orthorhombic Bi2Se3
functional: HSE06 hybrid DFT
theoretical least direct gap: 1.53 eV
lab value: Bi2Se3 (tetradymite, R-3m): band gap 0.27 eV (298 K)

wurtzite LiBr
functional: HSE06 hybrid DFT
theoretical least direct gap: 6.13 eV
density: 2.86 g/cm³
energy above competing phases: -908 meV/atom
lab value: LiBr (Fm-3m): band gap 7.9 eV; LiBr (NaCl type, Fm-3m): density 3.463 g/cm³

Ti3Sn7O20 in Cmmm
functional: HSE06 hybrid DFT
theoretical least direct gap: 3.70 eV
theoretical band gap with spin-orbit coupling: 3.71 eV

Ag2HgSiTe4 in I-4
functional: HSE06 hybrid DFT
theoretical least direct gap: 1.17 eV